CoSi2 (Fm-3m), diffusion of interstitial Ar, Ar on the Co site with that atom kicked out in the ground state, at the highest saddle point for 3D diffusion, where Ar has 8 Si and 2 Co neighbors and host Co is off-lattice / DFT (r2SCAN) / q_Bader(Ar): -0.22 e / V_Bader(Ar): 16.3 Å^3
Mo3Al (Pm-3n), one Ar atom captured by the Mo monovacancy, Ar coordinated by 6 Mo and 4 Al / DFT (r2SCAN) / q_Bader(Ar): -0.37 e / V_Bader(Ar): 14.7 Å^3